ordered ZrGa₀.₅Al₁.₅ [R3̄m] by DFT (r2SCAN) (remark: without LO-TO splitting) => highest optical phonon frequency at Γ 466 cm-1
V₄NiPd [Cmmm], under biaxial strain of -1.5% in the (001) plane by SevenNet-l3i5 (machine-learned potential) (remark: without LO-TO splitting) => highest optical phonon frequency at Γ 257 cm-1
Sr₄ZnIn [P4/mmm], uniaxial strain ∥ [001]: +1.2% by DFT (PBEsol) (remark: without LO-TO splitting) => highest optical phonon frequency at Γ 112 cm-1
AsVO₄ [I4₁/amd] by PET-OMAD-S (machine-learned potential) (remark: without LO-TO splitting) => highest optical phonon frequency at Γ 863 cm-1